[r²SCAN on HSE06 geometries] HfSiO4 (hafnium silicate) (I41/amd), silicon vacancy, charge +1, spin 3/2, about Cs symmetry, nucleus: O with 1 O at 1.31 Å and 2 Hf at 2.21 to 2.84 Å, 6.54 Å from the atom with the most spin (remark: this charge is never the stable one; a lower, rearranged state exists; the state is in doubt; the ground state is unsure; in a test radical the isotropic part was over 25% off the all-electron value): isotropic ¹⁷O hyperfine constant A_iso = -22.3 MHz, axial component of the ¹⁷O hyperfine tensor, (A∥ − A_iso)/2 = -30.0 MHz
[LAK] O vacancy in a sandwich of monoclinic HfO2(010) between TiN(001) electrodes, in monoclinic HfO2, 9.4 Å from the outermost electrode layer at interface 2, site with 4 Hf nearest neighbours, areal density 9.4×10¹³ cm⁻² (remark: one site in one model): charge state adopted at the electrode's Fermi energy = 0.00 e, defect-to-electrode electron transfer (Bader charge analysis) = -0.01
[r²SCAN ΔSCF on r²SCAN+rVV10 geometries] a-SiO2 functionalized with OH at 4.1 groups/nm², O atom (in C3H9OSi; bonded to C and Si; accepting an H bond from O) of the adsorbed product of the step O-H* + SiMe3(OMe) → O-SiMe2(OMe)* + CH4, surface coverage 0.69 nm⁻² (remark: its lab check passed, but had no case like this; one small patch, and a learned potential made the glass; the surface is metastable, as it has a lower form; the product may have lower forms): O 1s BE (vs. E_vac of the adsorbate-free surface, one-point calibration to experiment) = 538.26 eV, O 1s BE shift from the substrate signal = 0.06 eV, initial-state contribution to the O 1s core-level shift relative to the substrate peak = 0.01 eV, final-state contribution to the O 1s core-level shift relative to the substrate peak = 0.05 eV
[LDA] P21/c-phase ZrO2 with 12.5% of cation sites Gd, 6.25% of cation sites Ti and 3.12% of O sites vacant to compensate charge, stress-free, Zr26Gd4Ti2O62 SQS supercell, one configuration (remark: not checked against measurements): minimum pseudocubic lattice parameter = 5.127 Å, intermediate-length cell edge in the pseudocubic setting = 5.203 Å, max(apc, bpc, cpc) = 5.230 Å
[detailed balance with unit sticking on r²SCAN+rVV10//rev-vdW-DF2] Al(CH3CH(CH2)CH3)2(CH3CH(CH3)O) adsorbed on Al-terminated Al3Ti(110) (remark: the same calculation in rev-vdW-DF2 missed its lab check on binding energies; some starts fell apart, so it may be short-lived): desorption rate constant at 200 °C, log10(k/s⁻¹) = -2.8, desorption rate constant at 300 °C, log10(k/s⁻¹) = 1.0, desorption rate constant at 400 °C, log10(k/s⁻¹) = 3.6
[ωB97M-V/SMD//B3LYP-D4] HF2⁻-mediated In–N bond scission in the InN model cluster In(OH)F(H2O)-NHIn(OH)2(H2O) in water, 3 additional explicit water molecules, 1 M etchant, pathway in which the metal first binds the incoming group (remark: this method missed its lab check; the change with temperature is unreliable; the metal has fewer neighbors than in many solids, so may react far more easily than its film; the metal may hold too few waters; ωB97M-V's barriers on metals are below measured ones; forms with a further bridge, which can be much lower, were left out): activation free energy at 80 °C (largest rise from the reactants or any earlier minimum) = 71.7 kJ/mol, log10(k_Eyring/s⁻¹) per bond at 80 °C with 1 mol/L etchant = 2.3
[HSE06 ΔSCF on r²SCAN geometries] amorphous In-Ga-O with In:Ga = 3:1, O atom (neighbours In at 2.18 Å (which has 5 O), In at 2.20 Å (6 O), In at 2.22 Å (5 O), In at 2.40 Å (6 O); 2.4 Å from the defect) at an O vacancy holding one H (charge +1; as H on metal; the missing O was bonded to 4 In; nearest metals In at 2.0 Å, In at 2.4 Å, In at 2.5 Å, In at 2.6 Å and In at 3.2 Å) (remark: not checked against measurements; a learned potential made the glass; without the cell's charged background, about 0.2 eV higher per unit of positive charge): O 1s core-level shift (CLS) from the mean O binding energy in the pristine film = -0.11 eV
[scalar-relativistic Hartree-Fock] nickel–xenon neutral-atom pair in isolation, lowest electronic state found, relative to the separated-atom limit (remark: not checked against measurements): pair interaction energy at an interatomic distance of 0.3 Å = 9225.3 eV, pair interaction energy at an interatomic distance of 0.35 Å = 6204.4 eV, pair interaction energy at an interatomic distance of 0.4 Å = 4362.3 eV, pair interaction energy at an interatomic distance of 0.45 Å = 3101.0 eV, pair interaction energy at an interatomic distance of 0.5 Å = 2209.8 eV, pair interaction energy at an interatomic distance of 0.6 Å = 1203.8 eV
[r²SCAN] interstitial oxygen near the interface between amorphous HfO2 and the underlying amorphous InGaZnO4, d = 3.9 Å from interface 1 into a-HfO2, first shell: 3 Hf / 1 O (charge +2), 3 Hf (charge -2) (remark: one site in one model; shallow levels aren't counted; includes a wider rearrangement of the stack; the defect moves or rebonds away from this site; its depth differs with its charge): stable charge state at the a-InGaZnO4 VBM = 2 e, q(EF = E_CBM), a-InGaZnO4 = -2 e
[TASK] interstitial H near the interface of SiO2 on the polar faces of 4H-SiC, 0.6 Å into the amorphous SiO2 from interface 1, the Si face, (0001), of 4H-SiC against SiO2, bonded to 1 Si at charge +1, bonded to 1 Si at charge -1 (remark: one site in one model; the same calculation in HSE06 missed its lab check): defect effective U parameter centered on charge state 0 = 1.11 eV
[r²SCAN + Boltzmann transport with electron-phonon scattering] Heusler ScCu2Ga (remark: this method missed its lab check): electron-phonon resistivity ρe-ph at T = 295 K = 17.4 μΩ-cm, phonon-limited electron mean free path at 295 K, calculated as ρλ divided by the phonon-limited resistivity = 7.49 nm
[transition-state theory on optB88-vdW//r²SCAN+rVV10 (no better than guessing on published processes)] bare W(110) versus methylated amorphous SiO2 (a model of SiOCH), with 2.8 Si-CH3 and 1.4 OH per nm², initial uptake of bis(ethylcyclopentadienyl)ruthenium after the inhibitor acetylacetone (enol) (100 Pa; a full layer wherever it stays), precursor at 10 Pa (remark: r2SCAN+rVV10 missed its lab check on sticking probabilities; first steps on ideal surfaces, not a film's selectivity; one patch of a glass that a learned potential made; the slab may have a lower form; this approach missed its lab check on selectivity; uptake on SiOCH may be too high; uptake on W(110) may be too high): log10[uptake rate on W(110) / uptake rate on SiOCH] at 250 °C = -0.1, log10[uptake rate on W(110) / uptake rate on SiOCH] at 350 °C = -0.9
[DD-r²SCAN] 3C-silicon carbide (F-43m), substitutional nickel impurity at the silicon site, spin magnetic moments of 0 and 1 μB in charge states +2 and +1, respectively (remark: such barriers missed their lab check, and real ones can be far lower): classical thermal barrier for hole capture from the 1D configuration-coordinate model, starting charge state +1 = 0.00 eV, activation barrier for capture of a hole at charge +1, Marcus model = 0.00 eV
[RPBE on r²SCAN geometries] Ta (tantalum) (Im-3m), tantalum diffusion via vacancies, diffusion of a constituent element: diffusion activation energy at the equilibrium vacancy concentration = 3.66 eV
[ωB97M-V//ωB97X-D3(BJ)] gas-phase dissociation ZnEt(OtBu)⁺ → Zn(OtBu)⁺ + C2H5 (remark: not checked against measurements): E_diss at 0 K = 2.36 eV
[rev-vdW-DF2] a 2-atom Pt cluster on monolayer WS2, lowest form found, unreacted with the surface (remark: the same calculation in r2SCAN+rVV10 missed its lab check): energy gain per atom on clustering of isolated adatoms (positive if clustering is favourable) = 0.26 eV, single-atom removal energy, referenced to an isolated adatom on the surface = 0.51 eV, E_f/atom, referenced to the bulk metal = 2.86 eV
[B3LYP-D4/C-PCM with no outer waters] aqueous [MoF6]³⁻, octahedral, quartet: internuclear distance of the Mo–F bond = 2.083 Å
[harmonic transition-state theory on r²SCAN+rVV10//rev-vdW-DF2] decomposition of chemisorbed or physisorbed Ti(NH2)Br2 to surface-bound Ti(NH2)Br and Br on N/Ti-terminated TiN(100) (remark: the same calculation in rev-vdW-DF2 missed its lab check on barriers): log10(kf/s⁻¹) at 200 °C = 6.1, log10(kf/s⁻¹) at 300 °C = 7.2, log10(kf/s⁻¹) at 400 °C = 8.0, log10 of the reverse rate coefficient in s⁻¹ per surface site at 300 °C, for unit coverages of the reacting species = 11.1
[LAK on r²SCAN geometries] a-InGaZnO (In:Ga:Zn = 1:3:2), Zn atom (bonded to 4 O at 1.91 to 2.11 Å), pristine structure from quench run 4 (remark: such values missed their lab check; a learned potential made the glass): electric quadrupole interaction constant C_Q(⁶⁷Zn) = 23.7 MHz
[r²SCAN] RuAl (ruthenium aluminide) (Pm-3m), compression ∥ [100], all other σij = 0 (remark: past the first instability in r2SCAN): stiffness of the softest long-wavelength acoustic mode at 18% compressive strain = -7.0 GPa, stiffness of the softest long-wavelength acoustic mode at 19% compressive strain = -130.8 GPa
[ωB97M-V//ωB97X-D3(BJ)] the gas-phase dissociation Ir(dmae)2⁻ → Ir(dmae)⁻ + dmae, dmae: 2-dimethylaminoethoxo (remark: not checked against measurements; a ground state's spin is unsure; more diffuse functions might bind the anion more; the ion is at best metastable): E_diss at 0 K = 5.10 eV
[rev-vdW-DF2] bond scission of adsorbed CH2CCH2 that gives CH2CCH* and H* on iridium (111): C-H bond length in the transition state (breaking bond) = 1.45 Å, imaginary frequency of the transition state (magnitude, rigid slab) = 748 cm^-1, net adsorbate charge at the transition state from Bader analysis = -0.27 e, ZPE correction to Ea,fwd = -0.13 eV
[PBEsol] the Al adatom on Al/Ti-terminated L10 TiAl(101), ideal cut (remark: not checked against measurements; may include the magnetism of the slab's underside; uses lower magnetic states in which it wasn't relaxed): effective formation energy at 300 °C relative to the stoichiometric bulk crystal = 1.11 eV
[HISS] diamond-cubic germanium (Fd-3m), vacancy, net magnetization 1 μB (q = -1), 2 μB (q = -2), metastable geometry for q = -1 (remark: the spin is unsure; from an extrapolated curve; such barriers missed their lab check, and real ones can be far lower): classical electron capture barrier at charge -1 from the configuration coordinate diagram = 0.79 eV, classical thermal barrier for hole capture from the 1D configuration-coordinate model, starting charge state -2 = 0.61 eV